{"formula": "C16H32N2O9", "sg": "C2", "xc": "r2SCAN+rVV10", "nearest-neighbour H–O distance [Å]": 0.98, "nearest-neighbour C–H distance [Å]": 1.09, "nearest-neighbour C–N distance [Å]": 1.48}
{"formula": "hexagonal CrMnP", "sg": "P-62m", "xc": "r²SCAN", "nearest-neighbour Cr–P distance [Å]": 2.34, "nearest-neighbour Mn–P distance [Å]": 2.52}
{"formula": "La8Rh2C", "sg": "C2/m", "xc": "r²SCAN", "nearest-neighbour La–C distance [Å]": 2.64, "nearest-neighbour La–Rh distance [Å]": 2.80}
{"formula": "Ba8RhIn2", "sg": "C2/m", "xc": "r²SCAN", "nearest-neighbour Ba–Rh distance [Å]": 3.05, "nearest-neighbour Ba–In distance [Å]": 3.52}
{"formula": "AgAsOF4", "sg": "P21/c", "xc": "r²SCAN", "nearest-neighbour As–F distance [Å]": 1.74, "nearest-neighbour As–O distance [Å]": 1.81, "nearest-neighbour Ag–O distance [Å]": 2.36}
{"formula": "SnV2(P2O7)2", "sg": "P1", "xc": "r2SCAN+U", "nearest-neighbour P–O distance [Å]": 1.49, "nearest-neighbour V–O distance [Å]": 1.94, "nearest-neighbour Sn–O distance [Å]": 2.33}
{"formula": "orthorhombic Nb6RhTi", "sg": "Cmmm", "xc": "r²SCAN", "nearest-neighbour Nb–Nb distance [Å]": 2.79, "nearest-neighbour Nb–Rh distance [Å]": 2.81, "nearest-neighbour Ti–Nb distance [Å]": 2.81}
{"formula": "trigonal Rh3ZnZr2", "sg": "P-3m1", "xc": "r²SCAN", "nearest-neighbour Zr–Rh distance [Å]": 2.62, "nearest-neighbour Rh–Zn distance [Å]": 2.68}